Simulation summary

With evGW0@r2SCAN, we obtain for orthorhombic P2Te5 [Fdd2, #43] a computed smallest valence-to-conduction band gap at the same k-point of 1.406 eV.
With PET-OMAD-S (machine-learned potential), we obtain for orthorhombic TiAuZnAl [Pmmm, #47] (at the lattice parameters of TiAuZnGa) a lowest ω_opt(Γ) (< 0 if imaginary) of 84.28 cm-1.